First-principles data

| Formula | Symmetry | Theory | Bulk modulus [GPa] |
|---|---|---|---|
| AlBGa₂N₄ | P-42m, No. 111 | GGA-PBEsol | 226 |